Calculated properties

We ran HSE06 on a nitrogen antisite on the boron site (NB) in h-boron nitride (charge state +2, D3h symmetry, experimental lattice parameters) and found that its interatomic distance d_N–N from the defect N, averaged over 3 adjacent N atoms is 1.337 Å.